At the binary-encounter-Bethe (BEB) theory on Hartree-Fock orbitals with an ωB97M-V threshold level, gaseous Si(NCO) (name: (isocyanato)silicon) (remark: not checked against measurements) shows a k_iz (Maxwellian, T_e = 2 eV) of 7.4e-16 m³/s, a k_iz (Maxwellian, T_e = 3 eV) of 3.5e-15 m³/s, a k_iz (Maxwellian, T_e = 5 eV) of 1.5e-14 m³/s and a k_iz (Maxwellian, T_e = 10 eV) of 6.2e-14 m³/s.
According to RPBE//rev-vdW-DF2, the dissociation step *NH₂NH → *NH₂ + *NH on the (110) facet of Mo (remark: not checked against measurements) has a reaction energy with each species adsorbed separately of -2.26 eV.
According to PBEsol + transition-state theory with r²SCAN vibrations, Al vacancy in Al5W (space group P6322) (remark: the same calculation in r2SCAN missed its lab check on diffusion in compounds) has a log10 of the defect diffusivity in the basal plane in cm²/s at 300 °C of -7.2.
According to harmonic transition-state theory on RPBE//rev-vdW-DF2, the surface step TaBr₅* + H* ⟶ TaBr₄* + HBr* on TaSi₂(10-12) terminated by Si (remark: the barrier may be far too high, as the path may not begin at the reactant's lowest pose) has a log10(k_f/s⁻¹) at 200 °C, per site at unit coverages of 0.2, a log10(k_f/s⁻¹) at 300 °C, per site at unit coverages of 2.5, a log10(k_f/s⁻¹) at 400 °C, per site at unit coverages of 4.2 and a log10 of the reverse reaction rate per site in s⁻¹ at unit coverages and 300 °C of 4.2.
According to PBE0-D3(BJ)//ωB97X-D3(BJ), the gas-phase dissociative electron attachment e⁻ + ScOCl → ScCl + O⁻ (remark: not checked against measurements; a ground state's spin is unsure) has an E_th (thermochemical, 0 K) of 5.58 eV.
At the r²SCAN+rVV10 level, an S atom (in a molecule with no bond to the surface; bonded to H and C) of intact adsorbed PhSH on amorphous SiO₂ with 4.1 Si-CH₃ groups/nm² (adsorbate coverage of 0.69 per nm²) (remark: one small patch, and a learned potential made the glass) shows a bonded S–H distance of 1.34 Å, a bonded S–C distance of 1.76 Å and a height z (z = 0 at the top heavy atom of the adsorbate-free surface) of 0.4 Å.
According to PBEsol on r²SCAN+rVV10 geometries, an unsupported 6-cation-layer (001) slab cleaved from ferroelectric o-HfO₂ (Pca21) (1×2 slab, polar c axis, OH⁻ and H⁺ adsorbed on the positive and negative faces respectively, 3 of each per 52 Å² cell) (remark: not checked against measurements) has a parent-crystal ΔE vs. bulk monoclinic (P21/c) of 60.0 meV per cation.
At the r²SCAN+rVV10//rev-vdW-DF2 level, the formation of SiH₃* and HCl* from SiH₄* and Cl* on the Si-terminated (021) surface of C49-TiSi₂ (lattice constants a < c < b) (remark: not checked against measurements) shows a reaction energy with each species adsorbed separately of 0.52 eV.